## Bi2PdSr6 [No. 189]
r²SCAN+rVV10 results
resistivity times mean free path along worst axis: 423 ×10⁻¹⁶ Ω m²
spin polarisation of current: 5 %

## GaCo2SrN [No. 63]
r2SCAN meta-GGA results
resistivity times mean free path along worst axis: 27.4 ×10⁻¹⁶ Ω m²

## AlPd4Ca2Ge3 [No. 115]
r2SCAN meta-GGA results
resistivity times mean free path along worst axis: 23.4 ×10⁻¹⁶ Ω m²

## PdBa2Ge3 [No. 69]
r2SCAN meta-GGA results
resistivity times mean free path along worst axis: 67.7 ×10⁻¹⁶ Ω m²